First-principles data

At the r2SCAN+rVV10 level, Cs2NaGdI6 (Fm-3m, No. 225) shows a shortest Gd–I distance of 3.02 angstrom, a shortest Na–I distance of 3.06 angstrom and a shortest Cs–I distance of 4.30 angstrom.
According to r2SCAN, Li4Cu3O6 (Cm, No. 8) has a shortest Cu–O distance of 1.82 angstrom and a shortest Li–O distance of 1.87 angstrom.